Calculated properties

Calculations on neutral interstitial P (P_i) in Al7P2As5 in I-4m2 (70-atom cell, from the pure elements) with r2SCAN meta-GGA yield a defect formation energy of 3.06 eV.
Calculations on Be2MgTe3 (010) in Cc (18.9 Å film) with r2SCAN meta-GGA yield a calculated band gap of 2.45 eV.
Calculations on InYSe2 (11-20) in R3m (8.1 Å film) with GGA-PBEsol yield a calculated smallest direct gap of 1.326 eV.
With optB88-vdW, we obtain for Ni2PtCo in I4/mmm a net moment of 0.84 μB per atom.
Calculations on Cu2Ag3Co in P3m1 with GGA-PBEsol yield a net moment of 0.27 μB per atom.
With optB86b-vdW, we obtain for Fe2CoPt3 in P4/mmm a density of states within about 0.4 eV of the Fermi level of 0.951 states/eV per atom, a spin polarisation near the Fermi level of -39.30 % and a largest spin moment on one atom of 2.790 μB.
With r²SCAN0, we obtain for Al4CdAsP3S in Pm a calculated band gap of 3.15 eV.
Calculations on NaCl-type TmSb with HSEsol yield a calculated band gap of 0.00 eV.
Calculations on Ni2Pt4Fe3 (100) in C2/m (3.9 Å film) with r²SCAN+rVV10 yield a work function of 4.34 eV.
Calculations on Hf3Pd3BiSb2 in P-62m with HSE06 hybrid DFT yield a calculated band gap of 0.00 eV.
With HSE06 hybrid DFT, we obtain for Li substituting for Ru in RuB2 in Pmmn (1 in 8) a density of states within about 0.4 eV of the Fermi level of 0.143 states/eV per atom.
With AM05, we obtain for NiRhV3Ta3 in R3 a density of states within about 0.4 eV of the Fermi level of 1.021 states/eV per atom.
Calculations on HfZr7N8O4 in Imm2 with GGA-PBEsol (remark: doubtful: it relaxed to a cell whose proportions differ from the given one's by over 8%) yield a calculated band gap of 1.56 eV.
Calculations on RuNb2Ta2 (001) in I4/mmm (16.3 Å film) with AM05 yield a work function of 3.25 eV.
With GGA-PBEsol, we obtain for ZnBaOS (11-20) in P3m1 (6.0 Å film) an electron affinity of 2.02 eV.
Calculations on an I substitutional on Te (ITe) (site 2 of 3) in Sb4Te3 in C2/m (1 in 18) with DFT-LDA (remark: doubtful: it includes the strain energy of another functional's geometry) yield a substitution energy of -0.32 eV.
Calculations on Zr2TiNi9 in P4/mmm with GGA-PBEsol (remark: doubtful: the average over energy may be far from the value at the Fermi level itself, and can even change the other way) yield a density of states within about 0.4 eV of the Fermi level of 0.877 states/eV per atom.
Calculations on a neutral V-on-Au antisite in V2NiAu in P4/mmm (32-atom cell, from the pure elements) with PET-OMat-S (machine-learned potential) yield a defect formation energy of 0.43 eV.
Calculations on a Bi substitutional on Si (BiSi) (next to 1 Rh, 1 Si and 7 Y) in RhY3Si3 in P-1 (1 in 12) with HSE06 hybrid DFT yield a density of states within about 0.4 eV of the Fermi level of 0.405 states/eV per atom.
Calculations on a neutral W vacancy defect (VW) in WScF6 in Fm-3m (32-atom cell) with r2SCAN meta-GGA yield a mean outward shift of the defect site's first shell of neighbours of 0.171 Å and a largest shift of a host atom of 0.171 Å.
With GGA-PBEsol, we obtain for PtCaP (11-20) in P6_3/mmc (4.0 Å film) a surface energy of 1.24 J/m².
With GGA-PBEsol, we obtain for the (110) surface of Hf3CuC in Cmcm (9.5 Å film) a density of states within about 0.2 eV of the Fermi level of 0.751 states/eV per atom.
Calculations on AlCuNi (001) in Cmcm (9.5 Å film) with DFT-LDA (remark: doubtful: it includes the strain energy of another functional's geometry) yield a surface energy of 2.26 J/m².
Calculations on Sb substituting for P (3-fold site) in Mg2LaZnP3 in P63/mmc (1 in 18) with MACE-MPA-0 (machine-learned potential) yield a substitution energy of 0.89 eV.
With HSE06+D3, we obtain for an isolated sheet of AlInS2Se in Cmc2_1 (2 layers) a calculated band gap of 2.89 eV.
With SevenNet-0 (machine-learned potential), we obtain for a F substitutional on Cl (FCl) in Sb4O5Cl2 in P2_1/c (1 in 8) a substitution energy of -1.66 eV.
With PET-OMAD-S (machine-learned potential), we obtain for Ba2CN2I2 in C2/m a lowest optical phonon at the zone centre (negative if imaginary) of 55.31 cm⁻¹.
Calculations on Y substituting for La in CaLa2Pd3 in P4/mmm (1 in 8) with DFT-LDA (remark: doubtful: it includes the strain energy of another functional's geometry) yield a substitution energy of -0.36 eV.
With GGA-PBEsol, we obtain for Bi2SnZr6 (10-10) in P-62m (13.3 Å film) a surface energy of 1.46 J/m².
Calculations on the (11-20) surface of KBiTe2 in R-3m (6.8 Å film) with HSE12 (remark: doubtful: it includes the strain energy of another functional's geometry) yield a surface energy of 0.42 J/m².
Calculations on Ag3Au3Mg2 (100) in Immm (9.6 Å film) with mBEEF (remark: doubtful: it includes the strain energy of another functional's geometry) yield a surface energy of 0.72 J/m².
Calculations on an Al substitutional on Ge (AlGe) in ZrNi2Ge2 in I4/mmm (1 in 10) with HSE06 hybrid DFT yield a density of states within about 0.4 eV of the Fermi level of 0.418 states/eV per atom.